Simulation summary

* dimer-reconstructed Si(100)-(2×1) surface with each dimer atom capped by one H, etch step (*Si)SiH3 + *Si-H → *Si-*Si + SiH4(g), where the two that stay were already bonded before the step (SiH4 leaving, with a neighbour's H; once the site has reacted with 2 H2), 1.18 nm² cell: RPBE//r2SCAN+rVV10 (remark: r2SCAN+rVV10 missed its lab check on barriers; a lower path may exist) E_act 1.73 eV, reverse barrier height referenced to the adsorbed products 0.42 eV
* methylated amorphous SiO2 (a model of SiOCH), with 2.8 Si-CH3 and 1.4 OH per nm², reaction BuCHCH2 → C6H12(CH3)* (in which the surface's Si-C bond parts, with what it took from the surface in brackets; BuCHCH2 = 1-hexene), 1.45 nm² cell: ωB97M-V//r2SCAN+rVV10 (remark: r2SCAN+rVV10 missed its lab check on barriers; one patch of a glass that a learned potential made; the slab may have a lower form) activation barrier from the adsorbed state 3.87 eV, transition-state level, with the zero of energy at the separated reactants 3.17 eV